[LAK on r²SCAN geometries] low-density a-InGaZnO4 (ρ = 5.24 g/cm³), O atom (bonded to 2 In, 1 Ga and 1 Zn at 1.86 to 2.41 Å), sample 7, generated by quenching, no defect introduced (remark: such values missed their lab check; a learned potential made the glass): quadrupole coupling C_Q of ¹⁷O = 2.86 MHz